Q: What does HSE06 give for MnVP2O8F2 (P-1, triclinic)?
A: The theoretical band-gap energy is 2.52 eV.